Crystal	Space group	Case	Method	Remark	Result
antifluorite Mg2Ge	Fm-3m	In substituting for Ge, 1 in 8	r2SCAN meta-GGA	-	lattice constant a 6.409 Å; mean dopant–neighbour distance over the 8 closest atoms 2.814 Å; atomic volume change ΔΩ/Ω0 2.654 %
Pb2CGe (11-20) surface	R3m	4.1-Å-thick slab	GGA-PBE	-	EA 3.93 eV
Pb3CdTe4	C2/m	(100) surface, 21.9 Å film	GGA-PBEsol	-	surface energy γ 0.43 J m⁻²
PtNiAl2	Pmn21	(100) surface, 6.2 Å film	GGA-PBE	-	surface energy γ 1.59 J m⁻²
Hf2ZrTiO8	Cmm2	(010) surface, 3.4 Å film	GGA-PBE	-	surface energy γ 1.87 J m⁻²
ZnSiCS	R3m	two-dimensional crystal, 3-layer stack	vdW-DF-C09	-	DOS near EF (about ±0.2 eV) 0.216 states/eV per atom
Al2CuIr	P4/mmm	-	DFT-LDA	doubtful: it includes the strain energy of another functional's geometry	E_form -0.57 eV atom⁻¹
Bi4S4Br3Cl	Pm	-	PBE+D3(BJ)	-	average nearest-neighbor distance around Br (CN = 2) 3.044 Å; average nearest-neighbor distance around Cl (CN = 2) 2.917 Å
CdSiCTe (11-20) surface	R3m	3.9-Å-thick slab	GGA-PBEsol	-	ionization potential 5.41 eV
MoTaC2	P-6m2	-	PET-MAD-S 1.6 (machine-learned potential)	-	bulk elastic modulus 252 GPa
ZnMg2O3 (10-10) surface	P-3m1	10.4-Å-thick slab	GGA-PBE	doubtful: it includes the strain energy of another functional's geometry	surface energy γ 2.48 J m⁻²
NiHfSi2	Pmn21	-	GGA-PBEsol	-	E_form -0.66 eV atom⁻¹
Zr2W2C3	R3m	Cl substituting for C (site 2 of 3), 1 in 12	vdW-DF-C09	doubtful: it includes the strain energy of another functional's geometry	substitution energy 1.62 eV
ordered Ga0.75Al0.25As	Pmm2	zinc-on-aluminum substitution, sublattice concentration 1/4	GGA-PBEsol	doubtful	substitution energy 0.89 eV
In7P5As2	P1	neutral In-on-P antisite (site 3 of 3), 28-atom cell	GGA-PBEsol	-	mean outward relaxation of the nearest neighbours around the defect 0.169 Å; largest displacement of a host atom 0.274 Å
Ti3IrSi4	Pm	neutral Si-on-Ir antisite, 32-atom cell	r2SCAN meta-GGA	-	mean outward relaxation of the nearest neighbours around the defect 0.000 Å; largest displacement of a host atom 0.299 Å